First-principles data

| Formula | Space group | Case | Theory | Remark | Result | measured |
|---|---|---|---|---|---|---|
| GaAs | - | P_{Ga} center, net magnetization 0 μB (q = +2), 1 μB (q = +1) | DFT (r2SCAN) | this method missed its lab check | trap level E_t − E_v (+/2+) 0.43 eV; trap depth E_c − E_t (+/2+) 0.53 eV | - |
| the reaction Rh(C2H4)2Cp(g) + 18 H2O(g) → Rh(s) + 9 CO2(g) + 49/2 H2(g) | - | - | CCSD(T) with measured sublimation enthalpies | - | enthalpy of reaction at 298 K 6.69 eV | - |
| the reaction CH3CH* + O* → CH2CH* + OH* on Cu(111) | - | - | RPBE//rev-vdW-DF2 | - | E_a relative to separately adsorbed reactants 0.69 eV | - |
| AlB2-type ScB2 | P6/mmm | - | DFT (PBEsol) | not checked against measurements | (ħω_p,a)² 33.6 eV²; ħ²ω_p² (Drude, E ∥ c) 29.0 eV² | - |
| amorphous Ga-Zn oxide (Ga:Zn = 1:1) | - | Zn atom (neighbours O at 1.98, 1.99 and 2.02 Å; H at 1.93 Å; nearest metal Ga at 2.92 Å; 1.77 Å from the defect) at an O vacancy holding one H (charge 0; as H on metal; the missing O was bonded to 2 Ga and 1 Zn; nearest metals Zn at 1.8 Å, Ga at 1.9 Å, Ga at 2.1 Å, Zn at 3.4 Å and Ga at 3.5 Å) | HSE06 on r2SCAN geometries | a learned potential made the glass; this form is never the stable one in HSE06 | spin-up minus spin-down s-electron count in the atomic PAW sphere 0.015 electrons; p spin population ρ_p inside the atom's PAW sphere 0.014 electrons; spin-up minus spin-down d occupation in the atom's PAW sphere 0.012 electrons | - |
| OH-terminated amorphous Al2O3 (7.2 OH nm⁻²) | - | inhibitor layer of methoxytrimethylsilane (bound by SiMe3(OMe) + H* → SiC3H9* + CH4O), supercell area of 1.11 nm² | rev-vdW-DF2//r2SCAN+rVV10 | r2SCAN+rVV10 missed its lab check on layers' densities and losses; one patch of a glass that a learned potential made; sensitive to the site; the slab has a lower form; this layer may not form | maximum coverage before sites run out or added molecules gain over 0.5 eV less than the first 2.7 molecules per nm² | - |
| gaseous ZnEt(NHMe) | - | name: ethyl(methylamido)zinc | ωB97M-V//ωB97X-D3(BJ) | the ion is at best metastable | Zn(4s) character of the attached electron's orbital at the anion's equilibrium geometry 36 %; C(2p) character of the attached electron's orbital at the anion's equilibrium geometry 9 %; C(2s) character of the attached electron's orbital at the anion's equilibrium geometry 4 %; contribution from outside the free atoms' occupied shells to the extra electron's orbital in the optimised anion 43 %; rms radius of the added electron's orbital at the anion equilibrium geometry 2.6 Å | - |
| 4H-SiC | P63mc | interstitial Rh, net spin 1 μB at charge 0 and 0 μB at charge -1 | HISS | such values missed their lab check | FWHM at 0 K of the luminescence from electron capture by a centre of charge 0 0.29 eV | - |
| SiO2(0001) (α-quartz, 9.7 geminal SiOH/nm²) | - | etch step (*O)2SiF2 + PF3(g) → (*O)SiF3 + *OPF2 (PF3 breaking the Si-O back bond), in-plane cell area of 1.44 nm² | transition-state theory on HSE06-D3(BJ)//r2SCAN+rVV10 with a CCSD(T) cluster correction | r2SCAN+rVV10 missed its lab check on barriers | log10 of the reaction rate per free site in s⁻¹ from the gas phase at 1 Torr and 25 °C -54.0; log10 of the reaction rate per free site in s⁻¹ from the gas phase at 1 Torr and 250 °C -30.7; log10 of the reaction rate per free site in s⁻¹ from the gas phase at 1 Torr and 600 °C -18.0; log10 of the forward rate constant (s⁻¹) at 25 °C, starting from the adsorbed reactant -46.4; log10 of the forward rate constant (s⁻¹) at 250 °C, starting from the adsorbed reactant -21.9 | - |
| La/N co-doped CaTiO3 perovskite (1 La replacing Ca and 1 N replacing O per 8 f.u.) | - | minimum-energy configuration among those sampled, fully optimized, P1 symmetry, a ≤ b ≤ c in pseudocubic notation | DFT (PBEsol) | not checked against measurements | unit-cell edge length a 3.809 Å; lattice parameter b 3.821 Å; unit-cell edge length c 3.843 Å; V/Z 55.93 Å³; mean interoctahedral B–X–B bond angle 154.6 deg; max(abs(α − 90°), abs(β − 90°), abs(γ − 90°)) 0.8 deg | - |
| clean Ru(0001) | - | reaction Ta(NMe2)5 → Ta(NMe2)4* + NMe2* (Ta(NMe2)5 = pentakis(dimethylamido)tantalum) at a full inhibitor layer of acetylacetone (enol) (bound by Hacac → C5H7O2* + ½ H2; 2.5 per nm²), less one molecule per cell,, supercell area of 1.57 nm² | optB88-vdW//r2SCAN+rVV10 | not checked against measurements | ΔE_TS (vs. separated reactants) 1.37 eV; reaction barrier from the adsorbed state 2.64 eV; inhibitor-induced shift in transition-state energy (inhibited minus uninhibited surface, each at its best site) 2.91 eV | - |
| MgO | Fm-3m | S on O's site, net spin 0 μB at charge +2 and 1 μB at charge +1 | DFT (r2SCAN) | the spin is unsure; one charge would lose its carrier to a band; one vibration describes it poorly; from an extrapolated curve; such barriers missed their lab check, and real ones can be far lower | hole capture barrier E_b (classical, CCD, initial charge state q = +1) 0.91 eV | - |
| 2H-WSe2 | - | Sn_{W} center | r2SCAN+rVV10 with HSE06 band edges | - | trap level E_t − E_v (0/+) 0.12 eV; trap depth E_c − E_t (0/+) 1.38 eV; trap level E_t − E_v (-/0) 0.57 eV; trap depth E_c − E_t (-/0) 0.93 eV; trap level E_t − E_v (2-/-) 1.07 eV; trap depth E_c − E_t (2-/-) 0.44 eV | - |
| perovskite SrTiO3 with 1 Hf for Ti in 4 formula units | - | (001) film at +2% biaxial strain, space group P1, pseudocubic axes a ≤ b | r2SCAN+rVV10 | not checked against measurements; for one orientation of the dopants | unit-cell edge length a 4.025 Å; lattice parameter b 4.025 Å; unit-cell edge length c 3.893 Å; V/Z 63.06 Å³; mean interoctahedral B–X–B bond angle 166.0 deg; max(abs(α − 90°), abs(β − 90°), abs(γ − 90°)) 0.1 deg | - |
| gaseous Hf(CH2SiH2CH2SiH2Cl)CpCl2 | - | - | ωB97X-D3(BJ) | - | μ 2.52 D | - |
| elementary step SiHCl2* → SiCl2* + H* on the Si-terminated (011) surface of IrSi (axes b < a < c) | - | - | RPBE//rev-vdW-DF2 | not checked against measurements | Δ_rE for separately adsorbed species -0.27 eV | - |
| Si-terminated hexagonal MoSi2(10-11) with adsorbed OH | - | - | rev-vdW-DF2 | this method missed its lab check | formation energy ΔE_f with respect to gaseous H2O and H2 -1.15 eV | - |
| C5H5 adsorbate layer on HfN(100) terminated by both Hf and N | - | A = 1.03 nm² | RPBE//rev-vdW-DF2 | not checked against measurements | average formation energy per adsorbed species at 1.0 per square nanometre, relative to CH4 and H2 in the gas phase 5.58 eV; average formation energy per adsorbed species at 1.9 per square nanometre, relative to CH4 and H2 in the gas phase 5.57 eV | - |
| polar orthorhombic (Pca21) Hf0.5Zr0.5O2 with Sc on 12.5% of the cation sites and compensating vacancies on 3.12% of the O sites | - | (111) film at -2% biaxial strain, one quasi-random Hf14Zr14Sc4O62 cell, single domain, axis 1 the long one and 3 along the polarization as counted from fluorite | r2SCAN+rVV10 | the polar phase is strongly distorted | C33 (clamped-ion) 478 GPa | - |
| Pd2Si | P-62m | (20-21) surface, outer planes as cut: Pd/Pd2Si/Si/Pd at depths of 0.0/0.1/0.4/0.5 Å | r2SCAN+rVV10//rev-vdW-DF2 | not checked against measurements | electron work function 4.8 eV | Pd2Si (P-62m): work function = 5.1 eV |
| a-InGaZnO4 at a low density of 4.75 g/cm³ | - | In atom (bonded to 3 O and 1 H; to 4 O without the defect; 1.87 Å from the defect) at an O vacancy holding one H (charge +1; as H on metal; the missing O was bonded to 2 In and 1 Ga; nearest metals Ga at 1.9 Å, In at 2.4 Å, In at 2.9 Å, Zn at 3.3 Å and Zn at 4.0 Å) | DFT (r2SCAN) | such values missed their lab check, which had only other elements; a learned potential made the glass | nuclear quadrupole interaction constant C_Q(¹¹⁵In) 330 MHz; EFG tensor asymmetry 0.53 | - |
| amorphous InGaZnO_x (In/Ga/Zn molar ratio 2/1/1) | - | mean spectrum of 8 random O atoms, melt-quench model no. 3, without defects, 1 eV smearing, energy calibration from the experimental ZnO peak position | LAK with a full core hole on r2SCAN geometries | not checked against measurements; a learned potential made the glass | σ_peak (O K-edge absorption, 1st of 2 peaks) 0.88 Mb; peak absorption cross section at the oxygen K edge (2nd peak out of 2) 0.71 Mb | - |
| the aqueous cleavage of the Sb-O bond of Sb(OH)2-OSb(OH)2 (a cluster model of the native oxide of a III-V compound of Sb) by water | - | 3 further explicit waters, in pure water, associative path | ωB97M-V/C-PCM//B3LYP-D4 | this method missed its lab check; the change with temperature is unreliable | base-10 logarithm of the per-bond Eyring rate (s⁻¹) in neat water at 80 °C 0.5; base-10 logarithm of the per-bond Eyring rate (s⁻¹) in neat water at 160 °C 1.0 | - |
| unsupported 6-cation-layer Hf0.5Zr0.5O2 (010) slab cleaved from the antipolar Pbca phase | - | indices based on a 10.0 × 5.2 × 5.1 Å unit cell, layered Hf/Zr ordering, 5 adsorbed H2O per face, 51 Å² surface cell | PBEsol on r2SCAN+rVV10 geometries | the same calculation in r2SCAN+rVV10 missed its lab check | surface formation energy (mean of both faces, relative to the crystal and free H2O at 0 K) -0.3 J/m²; binding energy per adsorbed H2O relative to the pristine film (negative for favorable binding) -1.270 eV | - |
| clean Co(0001) | - | tricarbonyl(trimethylenemethane)ruthenium adsorbed on a full inhibitor layer of 3-hexyne (bound by hexyne → C6H9* + ½ H2; 3.4 per nm²), less one molecule per cell,, supercell area 1.47 nm², p_gas = 10 Pa | transition-state theory on rev-vdW-DF2//r2SCAN+rVV10 | not checked against measurements; the reference layer relaxed to a lower form; with estimated vibrations | log10 θ_eq of the intact molecule at 250 °C, neglecting reactions -5.6 | - |
| CaF2 | Fm-3m | fluorite structure, uniaxial tension along [110], all other stress components relaxed | DFT (r2SCAN) | past the first instability in r2SCAN | minimum eigenvalue of the acoustic tensor at 12.5% tensile strain 7.2 GPa; minimum eigenvalue of the acoustic tensor at 20% tensile strain -12.6 GPa | - |
| CHCC(ads) on CoSi2(111) with Si termination and a precoverage of 16.1 Si/nm² | - | A = 1.12 nm² | r2SCAN+rVV10//rev-vdW-DF2 | the same calculation in rev-vdW-DF2 missed its lab check on clean surfaces | formation energy ΔE_f with respect to gaseous CH4 and H2 6.24 eV; shift in adsorption energy vs. the clean surface (positive if weaker) 0.81 eV | - |
| bare C54-TiSi2(001) | - | etch step XeF2(g) → 2 F (each on 1 Ti) + Xe (on 1 Ti) (XeF2 breaking its Xe-F bond), 1.57 nm² cell | r2SCAN+rVV10 | not checked against measurements; no saddle was found; the surface is metastable, as it has a lower form | activation barrier from the start of the path 0.00 eV | - |
| amorphous InGaZnO_x (In/Ga/Zn molar ratio 2/1/3) | - | O atom (bonded to 2 Ga and 2 Zn; 2.80 Å from the defect) at interstitial H (charge +1; as a hydroxyl; nearest metals Zn at 2.3 Å, In at 2.3 Å, Zn at 2.4 Å, Ga at 2.7 Å and Zn at 3.0 Å) | HSE06 on r2SCAN geometries | such values missed their lab check; a learned potential made the glass | ¹⁷O quadrupolar coupling constant C_Q 2.41 MHz | - |
| SiGe (F-43m) with Sn replacing 3.12% of the Ge atoms (7.3×10²⁰ cm⁻³) | - | neutral dopants arranged periodically in an ordered alloy, fixed undoped r2SCAN cell, without spin-orbit interaction | LAK on r2SCAN geometries | not checked against measurements | cell volume times rms matrix element of the dopant potential between conduction states separated by 0.57 Å⁻¹ and lying 0.04 eV from the band edge 11 eV Å³ | - |
| elementary step CHCCHCHC* + * → CCHCHC* + CH* on Ir(111) | - | - | rev-vdW-DF2 | this method missed its lab check; no saddle, as the path falls straight to the products | energy barrier of the proposed pathway from the adsorbed reactant 0.94 eV | - |
| F adatom on MnP-type NiSi(010), one per surface cell | - | surface unit cell of area 114 Å² | DFT (r2SCAN) | not checked against measurements | k∥-conserving fraction of electron reflection 0.79; interband reflection probability of electrons 0.32 | - |